Compound & Space group & Case & Theory & Remark & Result & experiment \\
\hline
free pair of neutral manganese and krypton atoms & - & lowest state found, referenced to the free atoms & scalar-relativistic ωB97M-V & not checked against measurements & V(r = 1.2 Å) 52.09 eV; V(r = 1.3 Å) 35.31 eV; V(r = 1.4 Å) 24.30 eV; V(r = 1.5 Å) 16.88 eV; V(r = 1.6 Å) 11.93 eV; V(r = 1.8 Å) 5.941 eV & - \\
alpha-quartz silicon(IV) oxide & - & Sc incorporated on the Si sublattice, total magnetization (μB): 2 for q = +1, 1 for q = 0, metastable minimum for q = +1 & HISS & the same atoms are lower as another defect; such values missed their lab check & full width at half maximum of the emission band at 0 K for electron capture at charge +1 0.76 eV & - \\
the reactant complex of the gas-phase oxidative addition Ni(PF3)3 + HI → NiHI(PF3)3 & - & singlet & r²SCAN-D4//ωB97X-D3(BJ) (ωB97X-V for some structures) & not checked against measurements & ΔH_298 with respect to the isolated reactants -70.2 kJ mol⁻¹ & - \\
pristine Ru(0001) compared to a-HfO₂ with a surface OH density of 6.7 per nm² & - & initial uptake of HfCl4 after the inhibitor trimethylamine (100 Pa; a layer with a one-molecule gap in each cell wherever it stays), p_precursor = 10 Pa & transition-state theory on r²SCAN+rVV10 (no better than guessing on published processes) & this method missed its lab check on sticking probabilities; first steps on ideal surfaces, not a film's selectivity; one patch of a glass that a learned potential made; this approach missed its lab check on selectivity; uptake on HfO2 may be too high; uptake on Ru(0001) may be too high & log10 of the uptake rate ratio of Ru(0001) to HfO₂ at 150 °C 0.0; log10 of the uptake rate ratio of Ru(0001) to HfO₂ at 250 °C 0.0; log10 of the uptake rate ratio of Ru(0001) to HfO₂ at 350 °C 0.0 & - \\
BHN(C(CH₃)(NCH₃))(CH₃) adsorbed on the Cu(111) surface & - & - & r²SCAN+rVV10//rev-vdW-DF2 & the same calculation in rev-vdW-DF2 missed its lab check & formation energy w.r.t. BH₃(g) + NH₃(g) + CH₄(g) + H₂(g) 2.80 eV & - \\
low-density a-InGaZnO₄ (ρ = 5.53 g/cm³) & - & Ga atom (neighbours O at 1.83, 1.92 and 1.92 Å; H at 1.53 Å; nearest metal Ga at 2.73 Å; 1.53 Å from the defect) at interstitial H (charge -1; as H on metal; nearest metals Ga at 1.5 Å, Ga at 2.5 Å, Zn at 2.8 Å, Ga at 3.3 Å and Ga at 3.4 Å) & r²SCAN & not checked against measurements; a learned potential made the glass; usually not the lowest form at this charge; includes a lasting rearrangement of the glass; without the cell's charged background, about 0.2 eV higher per unit of positive charge; with the core hole its sign may differ & initial-state chemical shift of the Ga 1s binding energy from its mean in the defect-free film -0.10 eV; initial-state contribution to the Ga 1s binding energy shift, referenced to the same atom with no defect present -0.47 eV & - \\
H2 adsorbed on Ru(0001) precovered with 2.9 tmm per nm² & - & 1.02 nm² cell, tmm: trimethylenemethane & optB88-vdW//rev-vdW-DF2 & the same calculation in rev-vdW-DF2 missed its lab check on clean surfaces; an adsorbed state may be short-lived; it may split as it lands & ΔE_ads relative to the clean surface (positive = weaker adsorption) 0.24 eV & - \\
N₂H₄* → 2 NH₂* on O-precovered Mo(110) (8.0 O/nm²) & - & lateral cell area: 1.12 nm² & rev-vdW-DF2 & this method missed its lab check on clean surfaces' barriers; any barrier to entering the layer is left out & transition-state energy relative to the gas-phase reactant -1.19 eV & - \\
elemental rhodium (5 5 3) & Fm3̄m & stepped surface with (111) terraces, unreconstructed & GGA-PBEsol & not checked against measurements & work function Φ 5.01 eV & Rh (Fm-3m): work function 4.98 eV (thermionic) \\
β-Si3N4 & P63/m & O migration by the interstitial mechanism, path: the lowest for long-range travel along one line, charge -2 & GGA-PBEsol & a rival form or path lies close; not checked against measurements & lowest principal value of the migration dipole tensor, P_saddle − ⟨P_ground⟩ with the ground state averaged over its orientations (positive when it dilates the lattice) -8.6 eV; ΔP_2 (ΔP_1 ≤ ΔP_2 ≤ ΔP_3), principal values of the saddle-point elastic dipole minus the orientation-averaged ground-state dipole, positive = expansive -2.1 eV; largest principal value of the saddle-point elastic dipole tensor relative to the orientationally averaged ground-state dipole tensor (positive for lattice expansion) 1.4 eV & - \\
zinc-blende AlAs & F-43m & Se on As's site, charge +1 & HSE06 & - & Se self-force constant (same in all directions) 7.6 eV/Å² & - \\
bare RuAl(110) & - & C atom (in C2H5S; bonded to 2 H, C and S) of reacted EtSH (split into C2H5S (on Ru) and H (on Ru)), coverage 1.00 per nm² & PBEsol ΔSCF on r²SCAN+rVV10 geometries & its lab check passed, but had no case like this; other products may be lower & C 1s BE (vs. E_F, one-point calibration to experiment) 284.55 eV & - \\
Σ29 (423)[11-2] symmetric tilt grain boundary in fcc Au & - & - & r²SCAN & this method missed its lab check & grain boundary energy per unit area 0.362 J/m2; interface excess volume per area 0.36 Å & - \\
a-HfO₂ with OH coverage of 6.7 nm⁻² & - & surface O atom (bonded to H and Hf, and to Al of the adsorbate; donating an H bond to O; 0.1 Å below the adsorbate-free surface's top heavy atom) beside intact adsorbed AlMe3, surface coverage 0.84 nm⁻² & r²SCAN ΔSCF on r²SCAN+rVV10 geometries & its lab check passed, but had no case like this; one small patch, and a learned potential made the glass; a bond of the surface opens & O 1s core-level binding energy (CLBE, from the surface's pre-adsorption vacuum level, aligned to one measured peak) 535.88 eV; E_B(O 1s) − E_B(substrate O 1s) 1.53 eV; ΔBE_initial(O 1s) vs. substrate peak 0.40 eV; final-state component of the O 1s CLS (referenced to the substrate line) 1.13 eV & - \\
the reaction Ti(N(CH3)2)3(Cp)* + H* → Ti(N(CH3)2)2(Cp)* + HN(CH3)2* on Si-terminated C49-TiSi2(021) (axes a < c < b) & - & - & harmonic transition-state theory on RPBE//rev-vdW-DF2 & the saddle is only one stage's, and another may be higher; DFT didn't follow the whole path & log10 of the site-normalized forward rate constant in s⁻¹ at unit coverages, 200 °C -1.7; log10 of the site-normalized forward rate constant in s⁻¹ at unit coverages, 300 °C 0.8; log10 of the site-normalized forward rate constant in s⁻¹ at unit coverages, 400 °C 2.6; log10 of the site-normalized backward rate constant in s⁻¹ at unit coverages, 300 °C -1.3 & - \\
Si–N bond cleavage by aqueous HF₂⁻ in the silicon nitride cluster model Si(NHSiH₃)F₂-NHSiH₃ & - & 3 extra explicit H2O, [etchant] = 1 M, associative pathway & r²SCAN-D4/SMD//B3LYP-D4 & this method missed its lab check & ΔG(INT3, adduct) vs. separated reactants at 25 °C -32.6 kJ mol⁻¹; Gibbs free energy of the fourth intermediate (adduct) relative to the separated reactants at 25 °C -36.2 kJ mol⁻¹; relative Gibbs energy of TS4 (Si-N bond breaking, 25 °C, separated reactants set to zero) -24.5 kJ mol⁻¹; ΔG of the product complex vs. separated reactants (25 °C) -73.9 kJ mol⁻¹ & - \\
elemental silicon & - & Ti interstitial, charge +1, spin 3/2, about Td symmetry, nucleus: Si with 4 Si at 2.35 to 2.36 Å, 5.95 Å from the atom with the most spin, mean of 12 alike & DD-PBE0 on HSE06 geometries & - & spin density integrated over the atom's Voronoi cell 0.005 electrons & - \\
Cl/Al₃Li(111) (L1_2, 1 adatom/cell) & - & periodic surface cell of 111 Å² & LAK + Boltzmann transport & the same calculation in r2SCAN missed its lab check on pure metals & diffusivity of surface scattering, 1 - p (0 if perfectly specular) 0.699; (ρ_film − ρ_0)·t/2 for a thick film with two identical surfaces 10.31 μΩ cm nm; non-specular (diffuse) scattering cross section per defect 1.7 Å²; resistivity-thickness product increment from surface defects, per unit areal density (1 nm⁻²), referenced to the clean surface 0.25 μΩ cm nm & - \\
otherwise H-covered Ge(110) & - & band of the Ge-Si stretch of SiH3 bonded to Ge (one mode per cell) at the reacting site before the step SiH3* → SiH* + H2(g) (at two bonded surface atoms (Ge-SiH3 and Ge-H)), 1.4 nm² cell & r²SCAN+rVV10 & not checked against measurements; this method's intensities are noisy on Si and Ge, and weak ones by twofold or more & I_IR per cell (E ⊥ surface) 0.0 km/mol & - \\
free pair of neutral vanadium and hafnium atoms & - & lowest unrestricted SCF solution located & scalar-relativistic MP2 & less sure, as one determinant describes the pair poorly; unlike r2SCAN's & excess of α over β electrons at an interatomic distance of 1.6 Å 1 & - \\
an extra Ga atom in fluorosilicate glass (SiOF) with 7% F & - & charge +2, mean over cells' lowest sites & r²SCAN & this method missed its lab check; the glass is a bond-switching model & NN distance around Ga 2.03 Å & - \\
surface decomposition of SiHF₂* to SiF₂* + H* on the Si termination of Mo₃Si(110) & - & - & harmonic transition-state theory on optB88-vdW//rev-vdW-DF2 & the same calculation in rev-vdW-DF2 missed its lab check on barriers & decadic logarithm of the forward rate coefficient in s⁻¹ at 200 °C 9.4; decadic logarithm of the forward rate coefficient in s⁻¹ at 300 °C 10.0; decadic logarithm of the forward rate coefficient in s⁻¹ at 400 °C 10.5; log10 of the site-normalized backward rate constant in s⁻¹ at unit coverages, 300 °C 12.9 & - \\
non-crystalline In–Ga–Zn oxide with [In]:[Ga]:[Zn] = 3:1:2 & - & In atom (bonded to 5 O; to 6 O without the defect; 3.79 Å from the defect) at an O vacancy holding two H (charge +2; as one H on metal and a hydroxyl; the missing O was bonded to 1 In, 1 Ga and 2 Zn; nearest metals Zn at 1.7 Å, Ga at 2.0 Å, Zn at 2.1 Å, In at 3.0 Å and Ga at 3.4 Å) & r²SCAN & not checked against measurements; a learned potential made the glass; includes a lasting rearrangement of the glass; without the cell's charged background, about 0.2 eV higher per unit of positive charge; with the core hole its sign may differ & initial-state chemical shift of the In 1s binding energy from its mean in the defect-free film 0.46 eV; initial-state contribution to the In 1s binding energy shift, referenced to the same atom with no defect present -0.04 eV & - \\
alpha-aluminum(III) oxide & - & F incorporated on the O sublattice next to a vacant Al site, Q = 0, S = 1, ~C1 & r²SCAN on HSE06 geometries & - & sum of Al atomic spin populations -0.03 electrons; sum of F atomic spin populations 0.00 electrons; sum of O atomic spin populations 2.02 electrons & - \\